{"compound": "C10H6OS2", "space_group": "P212121", "method": "r2SCAN+rVV10", "field gradient Vzz (O) [×10²¹ V/m²]": 14.6, "field gradient's asymmetry (O)": 0.41, "quadrupole coupling size (O) [MHz]": 9.02, "highest NQR line (O) [MHz]": 2.62}
{"compound": "cerium nickel boride (CeNi5B2)", "space_group": "Immm", "method": "r2SCAN meta-GGA", "field gradient Vzz (B) [×10²¹ V/m²]": 0.47, "field gradient's asymmetry (B)": 0.35, "quadrupole coupling size (B) [MHz]": 0.463, "highest NQR line (B) [MHz]": 0.236}
{"compound": "intermetallic Cr2Rh6Pt", "space_group": "C2/m", "method": "r2SCAN meta-GGA", "field gradient Vzz (Cr) [×10²¹ V/m²]": 0.48, "field gradient's asymmetry (Cr)": 0.24, "quadrupole coupling size (Cr) [MHz]": 1.73, "highest NQR line (Cr) [MHz]": 0.875}
{"compound": "MoNb3S7Se", "space_group": "R3m", "method": "r2SCAN+rVV10", "field gradient Vzz (Mo) [×10²¹ V/m²]": -7.66, "field gradient's asymmetry (Mo)": 0.00, "quadrupole coupling size (Mo) [MHz]": 4.08, "highest NQR line (Mo) [MHz]": 1.22, "field gradient Vzz (Se) [×10²¹ V/m²]": -11.1, "field gradient's asymmetry (Se)": 0.00}